| Compound | Symmetry | System | Functional | Remark | Ionization potential (IP) [eV] |
|---|---|---|---|---|---|
| Cd5Se4Te | I-4 | (100) surface, 4.9 Å film | hybrid DFT (HSE06) | - | 6.12 |
| tin germanide (SnGe5) | P2_1/m, no. 11 | (010) slab, H-passivated thin film, t = 4.1 Å | vdW-DF2 | - | 5.21 |
| intermetallic Ba2MgBi2 | Cmc2_1, no. 36 | (110) slab, d_slab = 14.4 Å | DFT (PBEsol) | - | 2.88 |
| GaGeSbSe | P3m1, no. 156 | isolated sheet, 2-layer | HSE12 | doubtful | 5.40 |